formula	space group	system	functional	remark	result
monoclinic ordered W0.5Mo0.5Te2	Cm	nanosheet, 2 monolayers	r²SCAN	doubtful	ionization potential (IP) 4.9 eV
monoclinic magnesium zinc cadmium oxide Mg3ZnCd2O6	Pm	-	r²SCAN	doubtful	mh* (harmonic average over directions) 0.879 m₀
Pt2GeSi	P21/c	(001) surface, 11.0 Å film	r2SCAN+rVV10	doubtful: it includes the strain energy of another functional's geometry	surface formation energy 1.6 J m-2
lead selenide PbSe	-	(001)-oriented film, thickness of about 9 Å, with substitution of the outermost Pb by Mg	GGA-PBEsol	-	ionization potential (IP) 5.1 eV
monoclinic Co-Ni-Al compound CoNiAl2	P21	-	r²SCAN	-	electronic DOS in a window of about ±0.2 eV centered on the Fermi energy 0.735 states/eV per atom
PtPd3Ni2Si3	Amm2	neutral Si-on-Ni antisite, 36-atom cell, from the pure elements	MACE-MPA-0 (machine-learned potential)	-	defect formation energy 2.1 eV
CoSi2	-	(111) film, about 9 Å thick, with W for the outermost Si	GGA-PBEsol	-	electronic DOS in a window of about ±0.2 eV centered on the Fermi energy 0.462 states/eV per atom; spin polarisation near the Fermi level 51.61 %; highest spin moment of any atom 0.360 Bohr magnetons
AlCZr2 MAX phase	-	-	PET-OMAD-S (machine-learned potential)	-	cell volume per atom 17 Å3/atom